First-principles data

Compound; Symmetry; Theory; Heat of formation [eV per atom]
Sc4As3P; Pm-3m; PBEsol; -1.45